Computed values

With harmonic transition-state theory on r2SCAN+rVV10//rev-vdW-DF2, we obtain for the surface reaction CH3CH(OH)CH2NCH2* → CH3CH(O)CH2NCH2* + H* on the Ni-terminated δ-Ni2Si(100) surface (axes b < a < c) (remark: the same calculation in rev-vdW-DF2 missed its lab check on barriers) a log10 k_f(200 °C) in s⁻¹ of 4.9, a log10 k_f(300 °C) in s⁻¹ of 6.0, a log10 k_f(400 °C) in s⁻¹ of 6.9, a common logarithm of the rate constant of the back reaction in s⁻¹ per site, at 300 °C and unit coverages of 1.1 and a log10 of the reactive sticking coefficient at 300 °C of 0.0.
With transition-state theory on r2SCAN-D4//PBE0-D3(BJ), we obtain for the gas-phase reaction AsH2(SH) → AsH + H2S (remark: not checked against measurements; the products need a change of spin) a log10 k∞ (s⁻¹) at 200 °C of -8.2, a log10 k∞ (s⁻¹) at 300 °C of -4.4 and a log10 k∞ (s⁻¹) at 400 °C of -1.7.
Calculations on GaN(0001), with OH on three in four of the top Ga atoms and H2O on the rest, after adsorbing 3.8 HCl per nm² (1.05 nm² cell) with r2SCAN+rVV10 (remark: a rebuilt layer, which a real surface needn't reach; the polar slab has an unscreened field; the starting surface has a lower form) yield a change in the vacuum level from the unmodified surface, with potentials aligned deep in the slab of 1.57 eV.
Calculations on an O atom (bonded to 2 In and 1 Zn; 2.28 Å from the defect) at an O vacancy holding two H (charge +2; as one H on metal and a hydroxyl; the missing O was bonded to 2 In and 1 Ga; nearest metals Ga at 1.9 Å, In at 2.0 Å, In at 2.3 Å, Ga at 3.3 Å and Zn at 3.6 Å) in a-InGaZnO4 cooled at a rate of 3 × 10¹² K/s with LAK on r2SCAN geometries (remark: such values missed their lab check; a learned potential made the glass) yield a ¹⁷O quadrupolar coupling constant C_Q of 3.76 MHz.
Calculations on crystalline InP (F-43m) containing 6.25 S_P impurities per hundred P sites (1.2×10²¹ cm⁻³) (ordered neutral dopants, r2SCAN+rVV10 lattice parameters of the pristine host, spin-orbit coupling neglected) with LAK on r2SCAN geometries (remark: not checked against measurements; the sampled k-points may miss some valleys) yield a Fermi energy above the conduction band edge for jellium doping of the pure host to the same electron density of 0.907 eV.
With rev-vdW-DF2, we obtain for cleavage of chlorine from surface-bound SiCl3OCH(CH3)2, with SiCl2OCH(CH3)2 and Cl both staying adsorbed, on C54-TiSi2(111) terminated by silicon (remark: not checked against measurements) a reaction energy for separately adsorbed reactants and products of -0.77 eV.
With hybrid DFT (HSE06), we obtain for zirconium-site magnesium (Mg_Zr) in baddeleyite (zirconium dioxide) (charge -1, spin 1/2, about C1 symmetry, nucleus: O with 3 Zr at 2.05 to 2.20 Å, 2.71 Å from the atom with the most spin) (remark: this charge is never the stable one; the sign means little, as η is near 1) a ¹⁷O quadrupole coupling constant of -1.23 MHz and an electric field gradient asymmetry parameter of 0.94.
Calculations on Be on In's site at the In core of the 30° Shockley partial in InP in F-43m (Burgers vector 1/6⟨112⟩, line along ⟨110⟩, glide plane (111), core structure: glide set, with its core atoms paired along the line, one defect per 16.7 Å of line) with HSE06 on r2SCAN geometries (remark: not checked against measurements) yield a most stable charge state at the dislocation core with the Fermi level 65% of the way up the gap of 1 e and an equilibrium charge state q in the bulk for E_F = E_VBM + 65% of E_g of -1 e.
With LAK on r2SCAN geometries, we obtain for an In atom (bonded to 5 O; to 6 O without the defect; 2.45 Å from the defect) at an O vacancy (charge +2; the missing O was bonded to 4 In; nearest metals In at 2.1 Å, In at 2.2 Å, In at 2.4 Å, In at 2.8 Å and In at 3.6 Å) in amorphous In-Zn-O with In:Zn = 5:1 (remark: such values missed their lab check, which had only other elements; a learned potential made the glass) a ¹¹⁵In quadrupole coupling C_Q (eQV_zz/h) of -215 MHz.
With ωB97M(2)//PBE0-D3(BJ), we obtain for the gas-phase reaction YCp3(CO) → YCp3 + CO (remark: not checked against measurements) a DH_298 (bond dissociation enthalpy) of 43.0 kJ mol⁻¹.
Calculations on the reaction N-H* + PH3 → N-PH2* + H2 on amorphous Si3N4 with 4.3 NH2 and 4.3 NH per nm² (1.16 nm² cell, gas at 10 Pa) with transition-state theory on ωB97M-V//r2SCAN+rVV10 (remark: r2SCAN+rVV10 missed its lab check on sticking probabilities; its edge-sharing tetrahedra may be unusually reactive; one patch of a glass that a learned potential made; the slab has a lower form) yield a log10 of the rate constant from the adsorbed state in s⁻¹ at 250 °C of -12.6.
Calculations on a surface Al atom (bonded to 6 Ni and 3 Al, and to F of the adsorbate; 0.1 Å above the adsorbate-free surface's top heavy atom) beside reacted WF6 (split into F5W (on Al and Ni) and F (on Al)) on bare NiAl(110) surface (areal coverage of 1.08 per square nanometer) with r2SCAN on r2SCAN+rVV10 geometries (remark: other products may be lower) yield a net Bader charge of the aluminum atom in the ground state of 1.87 e and a final-state partial charge on Al from Bader analysis, including the charge of the core hole of 0.48 e.
With transition-state theory on RPBE//r2SCAN+rVV10, we obtain for the etch step (*Si)GeH2F + HF(g) → *SiH + GeH2F2(g) (HF breaking the last Ge-Si back bond) on Si(111) terminated with one H per outermost Si atom (1.15 nm² slab cell) (remark: r2SCAN+rVV10 missed its lab check on barriers) a common logarithm of the reaction frequency per free site in s⁻¹ at 25 °C, gas supplied at 1 Torr of -25.1, a common logarithm of the reaction frequency per free site in s⁻¹ at 250 °C, gas supplied at 1 Torr of -13.2, a common logarithm of the reaction frequency per free site in s⁻¹ at 600 °C, gas supplied at 1 Torr of -6.8 and a lg(k/s⁻¹) at 25 °C, reactant already adsorbed of -17.7.
With r2SCAN-D4//ωB97X-D3(BJ), we obtain for the gas-phase dissociative electron attachment e⁻ + SiFI3 → SiI3⁻ + F (remark: not checked against measurements) a thermodynamic energy threshold E_thr at 0 K of 2.93 eV.
Calculations on the noncentrosymmetric orthorhombic Pca2₁ polymorph of Hf0.5Zr0.5O2 (+3% biaxially strained (111) film, disorder represented by a single Hf16Zr16O64 SQS, concerted polarization flip, polar and spacer layers exchanging roles) with r2SCAN+rVV10 (remark: not checked against measurements) yield a spontaneous polarisation along c, taken as half the switched charge of 44.0 μC/cm² and an out-of-plane P_s of 24.8 μC/cm².
Calculations on the etch step *TiCl2 + HCl(g) → *TiCl2-Cl + H (on 1 O) (HCl splitting its H-Cl bond) on rutile TiO2(110) slab chlorinated to 2.6 terminal Cl and 2.6 bridging Cl per square nanometer (initial bond lengths of one Ti at the site: Ti–O 1.83, 1.84, 1.96, 2.01 Å and Ti–Cl 2.47, 2.50 Å, 1.15 nm² cell) with rev-vdW-DF2//r2SCAN+rVV10 (remark: not checked against measurements; a higher saddle may lie on the way; includes the strain of a crowded layer; sensitive to the slab's thickness; the saddle covers only a later part of the step) yield an activation barrier relative to the adsorbed state of 1.20 eV, a TS energy relative to separated reactants of 0.65 eV and an overall barrier (largest rise from any state to a later one) of 1.20 eV.